With r²SCAN, we obtain for Mn3Ga2Cr12Se24 (I-4m2, tetragonal) a total magnetic moment per atom of 1.24 μB/atom.

With r²SCAN, we obtain for Ca3Ag9Ga2 (Immm, orthorhombic) a shortest Ag–Ga bond length of 2.69 angstrom, an Ag–Ag nearest-neighbor distance of 2.73 angstrom and a shortest Ca–Ag bond length of 3.19 angstrom.